Calculated properties

ωB97X-D3(BJ) predicts that the gas-phase oxidative addition NbHCp2 + CH3OH → NbH2(CH3O)Cp2 has an atomic charge of Nb in the first reactant from Hirshfeld population analysis of 0.39 e, a length of the reacting O–H bond in the second reactant of 0.96 Å, a Mayer bond order of the reacting O-H bond in the second reactant of 0.98 and a Hirshfeld (stockholder) charge of oxygen in the second reactant of -0.26 e.